{"formula": "Ge2ScGaS5", "sg": "P3m1", "xc": "rev-vdW-DF2", "a [Å]": 3.712, "length of lattice vector c [Å]": 15.02, "mass density [g/cm³]": 3.893, "average nearest-neighbor distance [Å]": 2.554, "min. Sc–1NN distance [Å]": 2.481, "longest Sc bond length in the first coordination shell [Å]": 2.716}
{"formula": "TiNbWN3 (titanium niobium tungsten nitride)", "sg": "Pm, #6", "xc": "PBEsol", "average DOS within approximately ±0.4 eV of the Fermi level [states/eV per atom]": 0.230}
{"formula": "cadmoselite (cadmium(II) selenide)", "xc": "PBE0", "calculated E_g [eV]": 2.1, "expt.": "band gap = 1.74 eV (hexagonal)"}
{"formula": "GaAl2PAs2", "sg": "P3m1, #156", "case": "-1.5% uniaxial strain along [0001]", "xc": "PBE", "remark": "without LO-TO splitting", "highest optical phonon frequency at Γ [1/cm]": 399}
{"formula": "α-W2C", "sg": "P-3m1", "xc": "PW91", "average DOS within approximately ±0.2 eV of the Fermi level [states/eV per atom]": 0.474, "average band velocity magnitude at E_F [10⁵ m/s]": 6.789}
{"formula": "SrMgO2", "sg": "P4/mmm", "xc": "AM05", "calculated E_g [eV]": 1.9}
{"formula": "Ti3V2N5 (titanium vanadium nitride)", "sg": "R-3m, #166", "case": "at 5 GPa", "xc": "AM05", "remark": "doubtful", "average DOS within approximately ±0.2 eV of the Fermi level [states/eV per atom]": 0.502}
{"formula": "intermetallic Co3Pt3Al2", "sg": "Fmmm, #69", "case": "spins ferromagnetic", "xc": "PBEsol", "average DOS within approximately ±0.4 eV of the Fermi level [states/eV per atom]": 1.060, "spin polarization P close to the Fermi level [%]": -66.25, "largest local spin magnetic moment μ_spin [μB]": 1.560}
{"formula": "SbCl3 (antimonous chloride)", "sg": "R-3, #148", "case": "at 1 GPa", "xc": "PET-OMAD-S+D3(BJ) (machine-learned potential)", "volume per atom [Å^3/atom]": 27}
{"formula": "W2Mo2SeTe7", "sg": "Pm, #6", "case": "+2% biaxial strain in the (001) plane, other dimensions held", "xc": "PBE+D3(BJ)", "average nearest-neighbor distance [Å]": 2.702, "min. Mo–1NN distance [Å]": 2.542, "longest Mo bond length in the first coordination shell [Å]": 2.899}
{"formula": "intermetallic NaMgBi", "sg": "P4/nmm, #129", "xc": "PET-OMAD-S (machine-learned potential)", "lowest Γ-point phonon frequency excluding acoustic modes (imaginary reported as negative) [1/cm]": 57.26}
{"formula": "HfTaTe4", "case": "sheet", "xc": "LDA", "average DOS within approximately ±0.2 eV of the Fermi level [states/eV per atom]": 0.505}
{"formula": "ZrPtSe4", "case": "sheet", "xc": "revPBE", "average in-plane Young's modulus of the sheet [N/m]": 48.81}
{"formula": "intermetallic BaPt5", "sg": "P6/mmm, #191", "xc": "PBE", "average DOS within approximately ±0.2 eV of the Fermi level [states/eV per atom]": 0.670}
{"formula": "intermetallic PtAu", "sg": "Pm-3m, #221", "xc": "PET-MAD-S 1.6 (machine-learned potential)", "ΔE_f [eV per atom]": 0.1}
{"formula": "PtNi3", "sg": "C2/m", "case": "spins ferromagnetic", "xc": "AM05", "average DOS within approximately ±0.4 eV of the Fermi level [states/eV per atom]": 1.515, "spin polarization P close to the Fermi level [%]": -55.09, "largest local spin magnetic moment μ_spin [μB]": 0.733}
{"formula": "ScGaO3 (scandium gallium oxide)", "sg": "R3c, #161", "case": "on the lattice of InGaO3", "xc": "PBEsol", "calculated smallest valence-to-conduction band gap at the same k-point [eV]": 3.485}
{"formula": "InGaP2", "sg": "Pmn21", "xc": "PBEsol", "volume per atom [Å^3/atom]": 23}
{"formula": "cubic zinc monoselenide", "case": "+2.4% uniaxial strain along [110], other dimensions held", "xc": "GLLB-SC", "orientationally averaged effective hole mass (harmonic average) [m_e]": 0.271, "expt.": "unstrained ZnSe (zincblende, F-43m): hole mass = 0.6 m_e (300 K)"}
{"formula": "Y6ScInN8 (yttrium scandium indium nitride)", "sg": "R-3m, #166", "xc": "PBEsol", "volume per atom [Å^3/atom]": 14}
{"formula": "TaNb3N4", "sg": "Pmm2", "case": "-1.5% uniaxial strain along [010]", "xc": "PBE", "strain energy E_s [meV/atom]": 5.223, "uniaxial tensile stress (negative in compression) [GPa]": -10.09}
{"formula": "FeCoPd", "sg": "Imm2", "xc": "PET-OMat-S (machine-learned potential)", "G_VRH [GPa]": 106.9, "VRH Young's modulus [GPa]": 238.7, "Poisson's ratio from the Hill-averaged bulk and shear moduli": 0.116, "longitudinal acoustic velocity (polycrystalline average) [km/s]": 4.905, "isotropic aggregate V_S [km/s]": 3.234, "elastic Debye temperature θ_D [K]": 460.7}
{"formula": "HfMoSi (hafnium molybdenum silicide)", "sg": "Pnma, #62", "case": "+2.25% shear strain between [100] and [010]", "xc": "PBEsol", "average nearest-neighbor distance [Å]": 2.555, "min. Si–1NN distance [Å]": 2.490, "longest Si bond length in the first coordination shell [Å]": 2.879}
{"formula": "Ba3Zr2Te7 (barium zirconium telluride)", "sg": "I4/mmm, #139", "xc": "PBE+SOC", "average DOS within approximately ±0.4 eV of the Fermi level [states/eV per atom]": 0.227}